First-principles data

Crystal & Case & Functional & Remark & Change in ionisation energy from the bare film (from the bulk band edge, mean of both faces) [eV] \\
\hline
free-standing (101) slab of polar orthorhombic (Pca21) ZrO$_2$ with 8 cation layers & polar direction [001], 1×2 periodicity, OH⁻/H⁺ adsorbed on the positive/negative surface, 1 of each ion per 74 Å² cell & one-shot HSE06 on r2SCAN+rVV10 orbitals and geometries & not checked against measurements; sensitive to the arrangement of H & -0.28 \\
free-standing (110) slab of polar orthorhombic (Pca21) HfO$_2$ with 8 cation layers & polar axis: c, surface substitution: O by NH, 3 per face, cell area: 36 Å² & one-shot HSE06 on r2SCAN+rVV10 orbitals and geometries & not checked against measurements; sensitive to the arrangement of H & -0.08 \\